Simulation summary

Q: What does an independent-particle absorption spectrum (r2SCAN, shifted to G0W0's gap) give for orthorhombic Tl3F5 (No. 62) (gap: G0W0, wavelength: 589, thickness: 500)?
A: The calculated energy of the absorption threshold above the fundamental gap is 0.34 eV, the optical constant n at 589 nm is 1.82 and the birefringence at a wavelength of 589 nm is 0.011.

Task: estimate the an independent-particle absorption spectrum (r2SCAN+U, shifted to HSE06's gap) result for CuFeO3 (R-3) (gap: HSE06, wavelength: 193, thickness: 500).
Answer: calculated energy of the absorption threshold above the fundamental gap 0.09 eV, optical constant n at 193 nm 1.35 and birefringence at a wavelength of 193 nm 0.227

Task: estimate the r2SCAN+U result for CaMnSnO4 (Pmc21) (gap: own, wavelength: 589, thickness: 50).
Answer: calculated energy of the absorption threshold above the fundamental gap 1.12 eV, calculated Kane energy at the minimum direct band gap 0.02 eV, optical constant n at 589 nm 2.11 and birefringence at a wavelength of 589 nm 0.018

Q: What does an independent-particle absorption spectrum (r2SCAN, shifted to HSE06's gap) give for orthorhombic NbTmSr2O6 (No. 44) (gap: HSE06, wavelength: 193, thickness: 500) (remark: 4f levels left out)?
A: The calculated energy of the absorption threshold above the fundamental gap is 0.36 eV, the optical constant n at 193 nm is 2.29 and the birefringence at a wavelength of 193 nm is 0.023.

Q: What does an independent-particle absorption spectrum (r2SCAN, shifted to HSE06's gap) give for orthorhombic cadmium diphosphide?
A: The calculated energy of the absorption threshold above the fundamental gap is 0.36 eV.

Q: What does an independent-particle absorption spectrum (r2SCAN, shifted to G0W0's gap) give for hexagonal Mg3Ca4H14 (No. 189) (gap: G0W0, wavelength: 589, thickness: 500)?
A: The calculated energy of the absorption threshold above the fundamental gap is 0.18 eV, the optical constant n at 589 nm is 1.88 and the birefringence at a wavelength of 589 nm is 0.050.

Task: estimate the an independent-particle absorption spectrum (r2SCAN, shifted to HSE06's gap) result for cubic aluminium antimonide.
Answer: calculated energy of the absorption threshold above the fundamental gap 0.52 eV, birefringence at a wavelength of 589 nm 0.000 and optical constant n at 589 nm 3.71
As measured, AlSb (F-43m) has a refractive index of 3.5 (at the band gap energy).

Q: What does an independent-particle absorption spectrum (r2SCAN, shifted to HSE06's gap) give for wurtzite-derived Mg2SbN3 (gap: HSE06, wavelength: 775, thickness: 500)?
A: The calculated energy of the absorption threshold above the fundamental gap is 0.05 eV, the optical constant n at 775 nm is 2.23 and the birefringence at a wavelength of 775 nm is 0.056.